First-principles data

LaAu2As2 (space group Cmcm) | DFT (r2SCAN) | nearest neighbours (Au–As) 2.70 Å | nearest neighbours (As–As) 2.93 Å | nearest neighbours (La–As) 3.11 Å
FeBa3F9 (space group #62) | r2SCAN+U | nearest neighbours (Fe–F) 1.90 Å | nearest neighbours (Ba–F) 2.49 Å
Li2NiSn3O8 (space group R-3m) | r2SCAN+U | nearest neighbours (Li–O) 2.03 Å | nearest neighbours (Sn–O) 2.07 Å | nearest neighbours (Ni–O) 2.10 Å
Bi2IrCoHf2 (space group #6) | DFT (r2SCAN) | nearest neighbours (Co–Bi) 2.63 Å | nearest neighbours (Hf–Co) 2.63 Å | nearest neighbours (Hf–Ir) 2.72 Å
CuSrOSe (space group #186) | DFT (r2SCAN) | nearest neighbours (Cu–O) 1.90 Å | nearest neighbours (Sr–O) 2.39 Å | nearest neighbours (Cu–Se) 2.43 Å
AuRh2CoSc4 (space group #166) | DFT (r2SCAN) | nearest neighbours (Sc–Co) 2.72 Å | nearest neighbours (Sc–Rh) 2.72 Å | nearest neighbours (Sc–Au) 2.84 Å
hafnium nitride chloride (space group #166) | r2SCAN+rVV10 | nearest neighbours (Hf–N) 2.11 Å | nearest neighbours (Hf–Cl) 2.74 Å
Ti5CuSb3 (space group P63/mcm) | DFT (r2SCAN) | nearest neighbours (Ti–Cu) 2.57 Å | nearest neighbours (Ti–Ti) 2.74 Å | nearest neighbours (Ti–Sb) 2.77 Å
NiCu2Si (space group #123) | DFT (r2SCAN) | nearest neighbours (Cu–Cu) 2.46 Å | nearest neighbours (Ni–Si) 2.46 Å
Sr2Au6ZnGe (space group C2/m) | DFT (r2SCAN) | nearest neighbours (Au–Zn) 2.58 Å | nearest neighbours (Au–Ge) 2.61 Å | nearest neighbours (Sr–Au) 3.20 Å
In4Au3Ba2Sb (space group #115) | DFT (r2SCAN) | nearest neighbours (Au–In) 2.73 Å | nearest neighbours (In–Sb) 2.92 Å | nearest neighbours (Ba–In) 3.68 Å
Ca3SrCs4Br12 (space group #229) | r2SCAN+rVV10 | nearest neighbours (Ca–Br) 2.79 Å | nearest neighbours (Sr–Br) 2.93 Å | nearest neighbours (Cs–Br) 4.04 Å
C20H32O2Si4 (space group #2) | r2SCAN+rVV10 | nearest neighbours (H–C) 1.09 Å | nearest neighbours (C–C) 1.39 Å | nearest neighbours (Si–O) 1.64 Å
Pd4MgBa2As3 (space group #115) | DFT (r2SCAN) | nearest neighbours (Pd–As) 2.59 Å | nearest neighbours (Mg–Pd) 2.63 Å | nearest neighbours (Ba–As) 3.40 Å
C9H12N2O4 (space group Cc) | r2SCAN+rVV10 | nearest neighbours (H–N) 1.03 Å | nearest neighbours (H–O) 1.04 Å | nearest neighbours (C–H) 1.07 Å | nearest neighbours (C–O) 1.22 Å | nearest neighbours (C–C) 1.36 Å
Ru5VTa2 (space group #55) | DFT (r2SCAN) | nearest neighbours (V–Ru) 2.48 Å | nearest neighbours (Ta–Ru) 2.60 Å
PdNaTeO6 (space group #163) | DFT (r2SCAN) | nearest neighbours (Te–O) 1.94 Å | nearest neighbours (Pd–O) 1.98 Å | nearest neighbours (Na–O) 2.39 Å
Zn4Ni5Mo (space group #123) | DFT (r2SCAN) | nearest neighbours (Ni–Zn) 2.48 Å | nearest neighbours (Mo–Ni) 2.62 Å
SnPd5Sc6 (space group #65) | DFT (r2SCAN) | nearest neighbours (Sc–Pd) 2.81 Å | nearest neighbours (Sc–Sn) 2.95 Å
MoW3 (space group #65) | DFT (r2SCAN) | nearest neighbours (W–Mo) 2.74 Å | nearest neighbours (W–W) 2.74 Å
In3Th (space group #221) | DFT (r2SCAN) | nearest neighbours (Th–In) 3.34 Å
TiFr2Te3O12 (space group #166) | DFT (r2SCAN) | nearest neighbours (Te–O) 1.87 Å | nearest neighbours (Ti–O) 1.95 Å | nearest neighbours (Fr–O) 3.14 Å
GaLa4Se2S (space group #10) | r2SCAN+rVV10 | nearest neighbours (La–S) 3.00 Å | nearest neighbours (La–Ga) 3.01 Å | nearest neighbours (La–Se) 3.06 Å
GaNi14W (space group #123) | DFT (r2SCAN) | nearest neighbours (Ni–Ni) 2.46 Å | nearest neighbours (Ni–Ga) 2.50 Å | nearest neighbours (W–Ni) 2.50 Å
Ag3Mg2Sc2 (space group #166) | DFT (r2SCAN) | nearest neighbours (Mg–Ag) 2.69 Å | nearest neighbours (Sc–Ag) 2.82 Å
Hf5VFe4 (space group P4/mmm) | DFT (r2SCAN) | nearest neighbours (Hf–Fe) 2.71 Å | nearest neighbours (Hf–V) 2.86 Å
CoY2As (space group #38) | DFT (r2SCAN) | nearest neighbours (Co–As) 2.63 Å | nearest neighbours (Y–Co) 2.91 Å | nearest neighbours (Y–As) 2.94 Å
Nb2MoSb (space group Ama2) | DFT (r2SCAN) | nearest neighbours (Nb–Mo) 2.59 Å | nearest neighbours (Nb–Nb) 2.61 Å | nearest neighbours (Nb–Sb) 2.90 Å
BaZn3 (space group P63/mmc) | DFT (r2SCAN) | nearest neighbours (Zn–Zn) 2.62 Å | nearest neighbours (Ba–Zn) 3.50 Å
YbCu2Mo3O12 (space group P21/m) | r2SCAN+U | nearest neighbours (Mo–O) 1.74 Å | nearest neighbours (Cu–O) 1.93 Å | nearest neighbours (Yb–O) 2.22 Å
Al2ZnSr2 (space group #71) | DFT (r2SCAN) | nearest neighbours (Zn–Al) 2.67 Å | nearest neighbours (Sr–Al) 3.38 Å
MnCuCsSe2 (space group #67) | r2SCAN+rVV10 | nearest neighbours (Cu–Se) 2.27 Å | nearest neighbours (Mn–Se) 2.53 Å | nearest neighbours (Cs–Se) 3.63 Å